DFT results

Sn<sub>2</sub>Ge<sub>3</sub>CSi<sub>4</sub> (#8)
functional: MS2
remark: doubtful: it includes the strain energy of another functional's geometry
energy of mixing from SnGe2Si2 and SnC2Si2 in the Cm structure: 95.56 meV/atom